DFT results

* the gas-phase dissociative ionization e⁻ + TeO(OH)2 → TeO(OH) + OH⁺ + 2 e⁻: CCSD(T)//ωB97X-D3(BJ) (remark: not checked against measurements) minimum energy thermochemically required for the reaction at 0 K 16.20 eV
* WS2, recoiling S atom, 2H polytype, bonded to 3 W, 150-atom cell at 0 K, at r2SCAN+rVV10's lattice, kicked about 3° off the line of one of its bonds, away from that neighbour, 98° from pointing at a bonded neighbour, 133° from the c axis, on a line that passes 0.3 Å from the S atom 4.8 Å ahead: r2SCAN molecular dynamics (remark: not checked against measurements) stored energy E_stored of the relaxed displacement damage from a primary knock-on atom of 9.95 eV 6.53 eV
* gaseous tetrakis(tert-butoxo)tin (Sn(OtBu)4), Sn atom (bonded to 4 O), one molecule in free space: r2SCAN on r2SCAN+rVV10 geometries ground-state Bader charge of Sn 2.37 e, q_Bader(Sn) with the core hole (hole charge included) 2.63 e
* gaseous NbOBr⁻, anion of: bromooxoniobium: ωB97M-V//ωB97X-D3(BJ) multiplicity of the electronic ground state 4
* the gas-phase abstraction SiH2Cl2 + O → SiHCl2 + OH: ωB97M-V//ωB97X-D3(BJ) molar reaction enthalpy ΔrH at T = 298 K -43.9 kJ mol⁻¹, ΔG_rxn (100 °C, 1 bar) -55.9 kJ mol⁻¹, ΔG_rxn (200 °C, 1 bar) -59.2 kJ mol⁻¹, ΔG_rxn (300 °C, 1 bar) -62.5 kJ mol⁻¹, ΔG_rxn (400 °C, 1 bar) -65.7 kJ mol⁻¹
* elemental silicon, H_i, charge state -1, free-carrier scattering neglected: r2SCAN + T-matrix and Boltzmann transport (remark: this method missed its lab check on dopants that give free carriers) 300 K lattice thermal conductivity at a defect density of 1E17 cm-3 165 W/(m·K), κL at 300 K with 1 × 10¹⁸ defects/cm³ 164 W/(m·K), phonon contribution to the thermal conductivity at 300 K with 1 × 10¹⁹ defects per cm³ 157 W/(m·K), lattice contribution to the thermal conductivity at 300 K with 1 × 10²⁰ defects per cm³ 124 W/(m·K), lattice thermal conductivity at 300 K for a defect concentration of 1 × 10²¹ cm⁻³ 70.6 W/(m·K)
* free-standing fluorite-type CeO2 (Fm-3m) nanosheet with (110) faces and 8 cation layers, in-plane lattice constants optimized, areas taken before relaxation, unpassivated: r2SCAN+rVV10 (remark: not checked against measurements) average cation Bader charge in cation layer 1 from the surface (averaged over both surfaces) 2.31 e, average cation Bader charge in cation layer 2 from the surface (averaged over both surfaces) 2.38 e, average cation Bader charge in cation layer 3 from the surface (averaged over both surfaces) 2.38 e, average cation Bader charge in cation layer 4 from the surface (averaged over both surfaces) 2.38 e
* aluminium arsenide, V_As-H_i pair, charge-state-specific ground-state geometry: hybrid DFT (HSE06) (remark: it may have changed its form; not checked against measurements) ε(0/-1) − E_VBM at +2% (001) biaxial strain, lowest-energy orientation 1.781 eV
* amorphous Ga-Zn oxide (Ga:Zn = 1:1), Ga atom (bonded to 5 O at 1.88 to 2.09 Å), defect-free, quenched sample 1: DFT (r2SCAN) (remark: such values missed their lab check; a learned potential made the glass) ⁷¹Ga quadrupolar coupling constant C_Q -22.3 MHz, electric field gradient asymmetry parameter 0.28
* gas-phase reaction Al(iPr)3 → AlH(iPr)2 + propene: ωB97M(2)//PBE0-D3(BJ) (remark: the same calculation in ωB97M-V missed its lab check) one-step activation enthalpy at 298 K 120.3 kJ mol⁻¹
* magnesium incorporated on the nickel sublattice at the Σ5 (310) symmetric tilt grain boundary about [001] in CsCl-type NiAl, with 1.29 solute atoms per square nanometre: PBEsol + Landauer transport (remark: the same calculation in r2SCAN missed its lab check on pure metals' clean boundaries; may not be converged) added area-specific resistance vs. the undoped boundary 0.083 fΩ m², RA 0.639 fΩ m², 1 − T̄ (T̄ = mean electron transmission probability) 39.1 %, area-normalised Landauer conductance, G/A 0.6126 ×10¹⁵ S/m²
* gas-phase reaction SbF → Sb + F: a collision-limit estimate on ωB97M(2)//PBE0-D3(BJ) (remark: not checked against measurements) log10 of the upper-bound first-order rate constant (s⁻¹) in the high-pressure limit at 200 °C -29.1, log10 of the upper-bound first-order rate constant (s⁻¹) in the high-pressure limit at 300 °C -21.4, log10 of the upper-bound first-order rate constant (s⁻¹) in the high-pressure limit at 400 °C -16.0
* Al0.75Sc0.25N (wurtzite), O content 6.25% of anion sites, compensating cation vacancies 2.08% of cation sites, (0001)-oriented film at -1% biaxial strain, single Al35Sc12N45O3 special quasirandom structure, monodomain: DFT-PBEsol (remark: the same calculation in r2SCAN+rVV10 missed its lab check) substrate-clamped piezoelectric constant d33,f in the out-of-plane direction 7.51 pm/V
* gas-phase negative ion formation via e⁻ + GeClI2 → GeClI + I⁻: ωB97M-V//ωB97X-D3(BJ) (remark: not checked against measurements) minimum energy thermochemically required for the reaction at 0 K -2.10 eV
* bare Ru(0001), reaction Ru(dmbd)(CO)3 → C9H9O3Ru* + H* (dissociative adsorption; dmbd = 2,3-dimethylbutadiene), 1.01 nm² cell: r2SCAN+rVV10 d(H–C) at the TS (bond cleaved) 1.56 Å, lower bound on the imaginary frequency of the transition state 932 cm^-1
* a-SiO2 with OH coverage of 4.1 nm⁻², C atom (in C2H7OSi; bonded to 3 H and Si; one of 2 alike) of the adsorbed product of the step O-SiMe2(NMe2)* + H2O → O-SiMe2(OH)* + HNMe2 (earlier: SiMe2(NMe2)2 binds at O-H and loses NMe2 as HNMe2), adsorbate coverage of 0.69 per nm²: r2SCAN on r2SCAN+rVV10 geometries (remark: one small patch, and a learned potential made the glass; the surface is metastable, as it has a lower form; the product may have lower forms) ground-state Bader charge of C -0.71 e, q_Bader(C) with the core hole (hole charge included) -1.39 e, change in adsorbate Bader electron population from the ground state to the core-hole state (overestimates electron transfer) 0.07
* gas-phase dissociative electron attachment e⁻ + S(OH)(OEt) → S(OH) + OEt⁻: ωB97M-V//ωB97X-D3(BJ) (remark: not checked against measurements) minimum energy thermochemically required for the reaction at 0 K 1.18 eV
* bilayer of WSSe (Se-W-S from the bottom) on MoSe2 in AbA AcA stacking, registry given bottom first, anions in caps, strained to a shared lattice constant a: optB86b-vdW (remark: not checked against measurements; sensitive to the choice of valence shells) stacking energy relative to AbA BaB 71.41 meV per unit cell, van der Waals gap (distance between facing atomic planes) 3.768 Å
* clean (101) face of anatase-phase TiO2, etch step SOCl2(g) → Cl (on 1 Ti) + SOCl (on 1 O and 1 Ti) (SOCl2 breaking its S-Cl bond), lateral cell size: 1.16 nm²: r2SCAN+rVV10 (remark: so low a frequency is only rough) lower bound on the imaginary frequency of the transition state 189 cm^-1
* appearance of H⁺ from gaseous TiHF2 under electron impact (co-products: TiF2 + 2 e⁻): B2GP-PLYP-D3(BJ)//ωB97X-D3(BJ) (remark: not checked against measurements) minimum energy thermochemically required for the reaction at 0 K 16.26 eV
* amorphous Si3N4 film surface with NH2 and NH site densities of 4.3 and 4.3 nm⁻², respectively, butylamine adsorbed, 1.16 nm² periodic slab model: r2SCAN+rVV10 (remark: one patch of a glass that a learned potential made; the slab has a lower form) shift in the slab cell's dipole moment caused by adsorption (positive end towards vacuum counted as positive) 0.19 e Å, zero-point energy correction to the adsorption energy 0.11 eV, harmonic ΔS of adsorption at 250 °C and 1 bar -195 J/(mol K)
* gallium monoarsenide, Ba_Ga, defect charge -1, Ba in a relaxed off-site position, scattering by free carriers excluded, 1e20 defects per cm³: HSE06 (partly with r2SCAN force constants) + T-matrix and Boltzmann transport (remark: the same calculation in r2SCAN missed its lab check on dopants that give free carriers; the defect's scattering is probably a little low; from a small supercell, whose images affect the defect strongly; rough, as an atom is too loosely held to be harmonic) average phonon-defect scattering rate at 0.5 THz 2.5 ns⁻¹, average phonon-defect scattering rate at 1 THz 15 ns⁻¹, average phonon-defect scattering rate at 1.5 THz 110 ns⁻¹, average phonon-defect scattering rate at 2 THz 110 ns⁻¹, average phonon-defect scattering rate at 3 THz 77 ns⁻¹, average phonon-defect scattering rate at 4 THz 27 ns⁻¹
* wurtzite GaN in P63mc, interstitial O, charge -1, spin 1/2, about Cs symmetry, nucleus: Ga with 4 N at 1.95 to 1.99 Å, 4.31 Å from the atom with the most spin, mean of 2 alike: hybrid DFT (HSE06) (remark: this charge is never the stable one; the isotropic part lacks core polarization) principal value of A(⁶⁹Ga) closest to zero -7.46 MHz, gallium-69 hyperfine parameter along the principal axis of second-strongest coupling -9.87 MHz, ⁶⁹Ga principal hyperfine coupling constant (largest in magnitude) -9.92 MHz
* isolated Cr⁰–Cr⁰ atom pair, energetically lowest electronic state obtained: scalar-relativistic r2SCAN relative energy E_rel of the second-lowest vs. the lowest electronic configuration found at 0.2 Å 0.18 eV, relative energy E_rel of the second-lowest vs. the lowest electronic configuration found at 0.35 Å 0.17 eV, relative energy E_rel of the second-lowest vs. the lowest electronic configuration found at 0.4 Å 0.54 eV, relative energy E_rel of the second-lowest vs. the lowest electronic configuration found at 0.5 Å 0.05 eV, relative energy E_rel of the second-lowest vs. the lowest electronic configuration found at 1.2 Å 0.96 eV, relative energy E_rel of the second-lowest vs. the lowest electronic configuration found at 1.3 Å 1 eV
* bare (0001)-oriented α-Al2O3 surface, etch step *OH + *OH → *O + H2O(g) (H2O forming from OH and a neighbouring OH; once the site has reacted with 2 HBr), lateral cell size: 1.37 nm²: rev-vdW-DF2//r2SCAN+rVV10 (remark: not checked against measurements; the initial surface may have a lower form; the product is barely a minimum) activation energy of the reverse reaction starting from the adsorbed products 0.04 eV
* hydroxylated bixbyite In2O3(111) with 3.4 bridging OH/nm², reaction O-H* + SnMe4 → O-SnMe3* + CH4 (first ligand exchange), 1.78 nm² simulation cell: r2SCAN+rVV10 (remark: not checked against measurements) energy of adsorption before reaction, with negative values for bound states -0.74 eV, reaction energy ΔE, separated reactants → separated products -0.78 eV, best-site reaction energy including product desorption, from separated reactants to separated products (best of the sites found) -1.25 eV, reaction energy from separated reactants to adsorbed products, before desorption -1.04 eV, desorption energy of the gas-phase product 0.26 eV
* gas-phase dissociative ionization e⁻ + n-C3F7OCF=CF2 → CF2CFOCF2CF2 + CF3⁺ + 2 e⁻, parent molecule: perfluoro(propyl vinyl ether): ωB97M-V//ωB97X-D3(BJ) minimum energy thermochemically required for the reaction at 0 K 12.92 eV
* amorphous In-Ga-Zn oxide (In:Ga:Zn = 10:1:1), O atom (bonded to 3 In; 3.84 Å from the defect) at interstitial H (charge -1; as a hydroxyl; nearest metals In at 2.5 Å, In at 2.6 Å, In at 2.8 Å, In at 2.8 Å and Zn at 3.4 Å): HSE06 on r2SCAN geometries (remark: such values missed their lab check; a learned potential made the glass; it may ionize in a larger cell; metals trap two of the electrons, and in HSE06 such forms are almost never as stable as charge +1) electric quadrupole coupling constant C_Q of the O-17 nucleus 4.95 MHz
* gaseous RuCpMe, name: (cyclopentadienyl)(methyl)ruthenium: PBE0-D3(BJ)//ωB97X-D3(BJ) (remark: not checked against measurements; a ground state's spin is unsure) EA_adiab 0.35 eV, VDE of the anion 0.60 eV
* splitting of branched (star) C4* into C* and CCC* on NiSi2(111) terminated by Si atoms, star-C4: three bare carbon atoms around a fourth: optB88-vdW//rev-vdW-DF2 (remark: the same calculation in rev-vdW-DF2 missed its lab check; the surface itself rearranges; the barrier may be far too high, as the path may not begin at the reactant's lowest pose) activation energy from the adsorbed reactant 0.93 eV
* thermal ALD of Rh on Rh(111) using Rh(CH2CHCH2)3 and HCHO, doses: 10 Pa for 2 s then 100 Pa for 10 s, with 5 s purges: a mean-field microkinetic model on r2SCAN+rVV10//rev-vdW-DF2 (worse than guessing on published processes) (remark: this model missed its lab check; the model has no sink for the precursor's carbon, so any that stays limits growth; the slab's lower magnetic state isn't used; no growth of Rh, with solid C favoured; that may be false, as this functional puts deposition too far uphill) net Rh growth per cycle at 100 °C 0.00 atoms/nm², net Rh growth per cycle at 200 °C 0.11 atoms/nm²
* H-terminated In0.25Ga0.75N(0001) apart from the reaction site, reaction NH3(g) + CH3* → NH2* + CH4(g) (exchange with a surface group; the molecule's H atom bonds to the surface group's C atom, and the rest of the molecule stays on the surface) at a surface Ga atom, H-covered to 0.75 monolayer, next to an H-covered Ga, 1.11 nm² periodic surface cell: RPBE//r2SCAN+rVV10 (remark: not checked against measurements; one random arrangement of the alloy) energy of adsorption before reaction, with negative values for bound states -0.98 eV, reaction energy ΔE, separated reactants → separated products -0.37 eV, reaction energy from separated reactants to adsorbed products, before desorption -0.13 eV, desorption energy of the gas-phase product -0.25 eV